Calculated properties

TbScAgGa₃ in P3m1 by r2SCAN (remark: 4f moments left out) → net magnetization 0.0 μB per atom
NdMnO₃ in Pnma, double counting: following, kelvin: 600 by PBEsol+DMFT at 600 K (remark: 4f levels left out) → magnetic-ion character at the poorer band edge in DMFT, set to 0 if gapless or if a wide band determines the gap 67 %
ZnInGeAs3 in I-42d by r²SCAN with the gap of HSE06, with independent particles → optical constant k of the film at 365 nm 1.36, index of refraction of the film at 365 nm 3.65
LiNi₃O₄ in C2/m by r²SCAN+U → ΔEf -1.4 eV/atom
ZnIn₂SnP₄ in I4̄2m by AMSET without the carriers' screening of phonons (r²SCAN's bands fitted to HSE06's, with spin-orbit coupling) → p-type carrier mobility at room temperature computed with AMSET 202 cm² V⁻¹ s⁻¹, maximum p-type power factor at room temperature from AMSET 22.2 μW/(cm K²), Seebeck coefficient calculated with AMSET at room temperature and a hole concentration of 10¹⁹ cm⁻³ 288 uV/K, dimensionless figure of merit at room temperature, optimized over hole concentration, for an assumed phonon thermal conductivity 0.38, second-best-axis μp at room temperature computed with AMSET 209 cm² V⁻¹ s⁻¹, intrinsic hole–polar-phonon scattering rate at room temperature 15.3 per ps
MgSc2S3 in P-3m1 by r2SCAN → cell volume per atom 18 Å³ per atom
rhombohedral Al4C3 in R-3m by phonons at Γ and the response to a field (r²SCAN+rVV10) → static dielectric constant εs (AMSET input) 15.8, ħω_po 79 meV
LaMg3Ga2 in C2/m by r2SCAN → ΔEf -0.4 eV/atom
inverse spinel NiFe₂O₄ in Imma, gap: G0W0, wavelength: 248, period: 100, width: 30, height: 150 by Meep, on r²SCAN+U with the gap of VASP's G0W0@r²SCAN → wire-grid PER at 248 nm 21.9 dB, optical transmission through the wire-grid polarizer (WGP) at 248 nm 47 %
Li₂SnSe₃ in Cc by r²SCAN+rVV10 → ΔEf -0.9 eV/atom
CaSb in Fm-3m by r2SCAN → mass density 4.10 g/cc, energy above the lowest-energy combination of other phases 305 meV atom⁻¹, cohesion energy 3.10 eV/atom, density of states at the Fermi level 1.41 per eV per atom
wurtz-stannite Cu₂HgSiS₄, temperature: 300, mass of: Hg, mass: 112.4 by Boltzmann equation in r²SCAN, with Hg's mass set to 112.4 → share of κ_lat due to interband phonon tunnelling at room temperature (r2SCAN, Boltzmann equation, mass substitution on one element) 9.00 %, Γ_4ph/Γ_total of heat-carrying phonons at room temperature (r2SCAN, BTE, mass of one element changed) 25.0 %, phonon MFP at 50% κL accumulation at room temperature from the r2SCAN BTE with the atomic mass of one element modified 85.8 nm, κL along a at room temperature (BTE, r2SCAN, one element's mass modified) 1.94 W/m-K, κL along b at room temperature (r2SCAN, phonon BTE, modified mass for one element) 1.46 W/m-K, c-axis lattice thermal conductivity at room temperature from the Boltzmann transport equation in r2SCAN with the atomic mass of one element altered 1.90 W/m-K
Bi₂SnTe₄ in R3̄m by optB86b-vdW → mass density 7.35 g/cc, energy above the lowest-energy combination of other phases -6 meV atom⁻¹ [experiment: density 7.49 g/cm³ (trigonal, calculated from lattice parameters)]
ThOS in P4/nmm by r2SCAN → net magnetization 0.0 μB per atom
zircon-type LuVO4 in I41/amd by HSE06 → aa component of the lattice thermal conductivity tensor at room temperature (phonon Boltzmann equation, DFT-HSE06) 5.97 W/m-K, κL along b at room temperature (BTE, HSE06) 5.97 W/m-K, BTE-predicted c-direction phonon thermal conductivity κph at room temperature in HSE06 7.39 W/m-K, phonon mean-free-path at a normalised accumulated thermal conductivity of 0.5 at room temperature (Peierls–Boltzmann equation, HSE06) 26.5 nm, κL,avg (300 K, isotopically pure, BTE, HSE06) 6.45 W/m-K, 4ph share of the total scattering rate of heat-carrying phonons at room temperature (HSE06 phonon BTE) 7.0 % [experiment: thermal conductivity 8 W/(m K) (single crystal, along c, undoped, approximate literature average)]
ScSe in P6₃/mmc, (101̄2) surface by r2SCAN → E_surf 0.9 J/m^2
ScPtAl in Pnma by r²SCAN, from the Fermi surface → average plasma frequency 3.74 eV
Hg₃SeS₂ in Cc by r2SCAN → compression modulus 55 GPa
NiO in Fm-3m by Boltzmann equation in r²SCAN+U (remark: without scattering by spins) → ratio of κph along the most conductive direction to that along the least conductive (300 K, Boltzmann equation, r²SCAN+U) 1.00, lattice thermal conductivity along the least conductive direction at room temperature (BTE, r2SCAN+U) 42.23 W/m-K, κl,avg (300 K, phonon BTE, r2SCAN+U) 42.23 W/m-K, orientationally averaged lattice contribution to the thermal conductivity for a crystallite size of 20 nm at room temperature (DFT+U, r2SCAN functional) 11.13 W/m-K [experiment: thermal conductivity 20 W/(m K) (ceramic, 300 K, 11.5% porosity)]
Zn₃Al₂S₆ in C2, temperature: 300 by Boltzmann equation in r²SCAN → mean κ_lat at room temperature obtained by solving the phonon Boltzmann equation with r2SCAN force constants 10.80 W/m-K, κ_lat along the lowest-conductivity axis (T = 300 K, r²SCAN) 9.90 W/m-K, ratio of maximum to minimum directional lattice thermal conductivity at room temperature from the Boltzmann transport equation with the r2SCAN functional 1.21, average relative linewidth ⟨Γ/ω⟩ at room temperature from the r2SCAN phonon Boltzmann equation 1.23 %, Wigner coherence term as a fraction of the total lattice thermal conductivity at room temperature (r2SCAN, Boltzmann transport) 0.99 %
Au₄SiO₄ in P4₂/n, temperature: 300, mass of: Au, mass: 107.9 by Boltzmann equation in r²SCAN, with Au's mass set to 107.9 → share of κ_lat due to interband phonon tunnelling at room temperature (r2SCAN, Boltzmann equation, mass substitution on one element) 5.18 %, Γ_4ph/Γ_total of heat-carrying phonons at room temperature (r2SCAN, BTE, mass of one element changed) 11.0 %, phonon MFP at 50% κL accumulation at room temperature from the r2SCAN BTE with the atomic mass of one element modified 39.7 nm, κL along a at room temperature (BTE, r2SCAN, one element's mass modified) 4.33 W/m-K, κL along b at room temperature (r2SCAN, phonon BTE, modified mass for one element) 4.33 W/m-K, c-axis lattice thermal conductivity at room temperature from the Boltzmann transport equation in r2SCAN with the atomic mass of one element altered 3.43 W/m-K
Ag2ZnSnTe4 in I-4, (110) surface by r2SCAN → E_surf 0.4 J/m^2
Ba₃Hf₂O₇ in I4/mmm, gap: HSE06, wavelength: 589, thickness: 500 by r²SCAN with independent particles and HSE06's gap, where absorption reaches 1 per μm (remark: by direct transitions alone, 0.15 eV above the indirect gap) → photon energy at α = 1 × 10⁴ cm⁻¹ 5.35 eV
CaCu₂O₃ in Cmmm, temperature: 300, mass of: Ca, mass: 87.6 by Boltzmann equation in r²SCAN+U, with Ca's mass set to 87.6 → average phonon linewidth-to-frequency ratio at room temperature from the r2SCAN+U Boltzmann transport equation with the mass of one element modified 4.07 %, off-diagonal fraction of the phonon thermal conductivity at room temperature in an r2SCAN+U BTE calculation with the mass of one atomic species changed 8.65 %, τ_4ph⁻¹/τ_tot⁻¹ of heat-carrying modes (300 K, BTE, r²SCAN+U, modified mass for one element) 13.2 %, mean free path above which phonons carry half of the heat at room temperature (Boltzmann transport equation, r²SCAN+U, altered mass for one element) 6.0 nm
La6Rh2Ag in P-31m by anisotropic Eliashberg theory in r²SCAN → superconducting transition temperature from anisotropic Eliashberg theory in r2SCAN, including any correction for spin-orbit coupling 3.0 K
Ca₃Cu₄Sn₄ in Immm by r2SCAN → compression modulus 65 GPa
MnTeO₄ in P2/c by r²SCAN+U → mass density 5.77 g/cc
Y₄BiTe₃ in R3̄m by r²SCAN+D4 → shear modulus μ 31 GPa, Young's modulus E 80 GPa
Dy₄AsS₃ in Pm3̄m by r2SCAN → relative spread of the superconducting gap over the Fermi surface (r2SCAN, with any SOC correction) 66 %, clean-limit London penetration depth (r2SCAN, with any spin-orbit correction) 42 nm, ξ0 (clean limit, r2SCAN + any SOC correction) 827 nm, product λ⟨ω²⟩ of EPC constant and mean square phonon frequency in r2SCAN, with any SOC correction 149 meV², logarithmically averaged phonon energy ħω_log 13.0 meV
MnCo₂Al₄ in P4/mmm by r2SCAN → cell volume per atom 13 Å³ per atom
skutterudite Sn3Ir2Te3 in R-3 by G0W0@r²SCAN → G0W0 onset of fast impact ionisation for electrons 3.92 eV, calculated G0W0 quasiparticle gap used in the ionisation rate calculation 1.14 eV, onset energy of fast impact ionization for holes (G0W0) 3.9 eV, electron lifetime τ(Ec + 15 eV) from G_0W_0 0.59 fs
Mn₁₂Ge₅ in I4/m by r2SCAN → shear modulus μ 44 GPa, Young's modulus E 110 GPa